Computed values

With r²SCAN, we obtain for SrMgIn in C2/m a width of the hyperbolic region of 0.00 eV and an average imaginary part of the interband relative permittivity (800–2500 nm) of 30.